DFT results

- PbHgSe$_{2}$ [No. 160], two-dimensional structure, 1 monolayer: r²SCAN+D3(BJ) mean nearest-neighbour distance 2.703 angstrom, thickness between the outermost atoms 5.159 angstrom, a 4.291 angstrom
- HfTe5 [Cmcm], sheet, 1 layer: r²SCAN+D3(BJ) mean nearest-neighbour distance 2.884 angstrom, thickness between the outermost atoms 5.328 angstrom, a 4.011 angstrom, b 13.71 angstrom
- (010)-oriented AuCuIn$_{8}$ surface [No. 21], film 6.1 angstroms in thickness: PBE mean nearest-neighbour distance 2.797 angstrom, slab thickness d between the centres of the outermost atoms 3.126 angstrom, shortest interatomic contact 2.776 angstrom
- VPtSi, (110) film, about 8 Å thick (on the ordered crystal's own axes), with Pb for the outermost Si: PBEsol mean nearest-neighbour distance 2.473 angstrom, thickness between the outermost atoms 7.379 angstrom, nearest-neighbour separation between a substitutional atom and the host film 2.787 angstrom